## TaNbW2S8 (P-6m2), neutral W vacancy, 48-atom cell
HSE06+D3(BJ) results
density of states within about 0.4 eV of the Fermi energy: 0.388 states/eV per atom